DFT results

[DFT (r2SCAN)] Ca2BiInO6 [P21/c]: zz component of the Ca electric-field-gradient tensor in its principal axis system = -3.01 ×10²¹ V/m², ηQ(Ca) = 0.51, magnitude of the Ca quadrupole coupling constant = 2.97 MHz, frequency of the uppermost Ca NQR line = 0.619 MHz, zz component of the Bi electric-field-gradient tensor in its principal axis system = 5.14 ×10²¹ V/m², ηQ(Bi) = 0.78
[r2SCAN+rVV10] RbPb2LaBr8 [P2/m, monoclinic]: zz component of the Rb electric-field-gradient tensor in its principal axis system = 1.24 ×10²¹ V/m², ηQ(Rb) = 0.43, magnitude of the Rb quadrupole coupling constant = 3.99 MHz, frequency of the uppermost Rb NQR line = 2.06 MHz, zz component of the Pb electric-field-gradient tensor in its principal axis system = -7.97 ×10²¹ V/m², ηQ(Pb) = 0.85
[DFT (r2SCAN)] YMgPt2Ga4 [Amm2]: zz component of the Y electric-field-gradient tensor in its principal axis system = 8.88 ×10²¹ V/m², ηQ(Y) = 0.94, zz component of the Mg electric-field-gradient tensor in its principal axis system = -1.35 ×10²¹ V/m², ηQ(Mg) = 0.95, magnitude of the Mg quadrupole coupling constant = 6.50 MHz, frequency of the uppermost Mg NQR line = 1.73 MHz
[DFT (r2SCAN)] Mg2As [I4/mmm, tetragonal]: zz component of the As electric-field-gradient tensor in its principal axis system = -2.52 ×10²¹ V/m², ηQ(As) = 0.00, magnitude of the As quadrupole coupling constant = 18.9 MHz, frequency of the uppermost As NQR line = 9.46 MHz
[DFT (r2SCAN)] ScNiRuP2 [I-4m2]: zz component of the P electric-field-gradient tensor in its principal axis system = 3.40 ×10²¹ V/m², ηQ(P) = 0.53
[DFT (r2SCAN)] BaZn3ScGaO7 [P6_3mc, hexagonal]: zz component of the Ba electric-field-gradient tensor in its principal axis system = -1.70 ×10²¹ V/m², ηQ(Ba) = 0.00, magnitude of the Ba quadrupole coupling constant = 9.70 MHz, frequency of the uppermost Ba NQR line = 4.85 MHz, zz component of the Zn electric-field-gradient tensor in its principal axis system = -3.67 ×10²¹ V/m², ηQ(Zn) = 0.84
[DFT (r2SCAN)] Mn2RhIr9 [P4/mmm]: zz component of the Mn electric-field-gradient tensor in its principal axis system = -0.91 ×10²¹ V/m², ηQ(Mn) = 0.00, magnitude of the Mn quadrupole coupling constant = 7.27 MHz, frequency of the uppermost Mn NQR line = 2.18 MHz, zz component of the Rh electric-field-gradient tensor in its principal axis system = 0.81 ×10²¹ V/m², ηQ(Rh) = 0.00
[DFT (r2SCAN)] ScZrFe2 [P4/mmm, tetragonal]: zz component of the Sc electric-field-gradient tensor in its principal axis system = -0.11 ×10²¹ V/m², ηQ(Sc) = 0.00, magnitude of the Sc quadrupole coupling constant = 0.610 MHz, frequency of the uppermost Sc NQR line = 0.131 MHz, zz component of the Zr electric-field-gradient tensor in its principal axis system = 5.93 ×10²¹ V/m², ηQ(Zr) = 0.00
[DFT (r2SCAN)] CaSc2Au4In [R-3m, rhombohedral]: zz component of the Ca electric-field-gradient tensor in its principal axis system = -1.75 ×10²¹ V/m², ηQ(Ca) = 0.00, magnitude of the Ca quadrupole coupling constant = 1.73 MHz, frequency of the uppermost Ca NQR line = 0.371 MHz, zz component of the Sc electric-field-gradient tensor in its principal axis system = 2.53 ×10²¹ V/m², ηQ(Sc) = 0.00
[DFT (r2SCAN)] Li3Tb2YSe6 [C2/m, monoclinic]: zz component of the Y electric-field-gradient tensor in its principal axis system = 0.40 ×10²¹ V/m², ηQ(Y) = 0.04
[r2SCAN+rVV10] Rb2Hg2UBr6 [C2/m]: zz component of the Rb electric-field-gradient tensor in its principal axis system = 1.85 ×10²¹ V/m², ηQ(Rb) = 0.38, magnitude of the Rb quadrupole coupling constant = 5.98 MHz, frequency of the uppermost Rb NQR line = 3.06 MHz
[r2SCAN+rVV10] BaSn2Bi3 [Pmmn, orthorhombic]: zz component of the Ba electric-field-gradient tensor in its principal axis system = 5.03 ×10²¹ V/m², ηQ(Ba) = 0.19, magnitude of the Ba quadrupole coupling constant = 28.7 MHz, frequency of the uppermost Ba NQR line = 14.4 MHz, zz component of the Sn electric-field-gradient tensor in its principal axis system = -8.92 ×10²¹ V/m², ηQ(Sn) = 0.67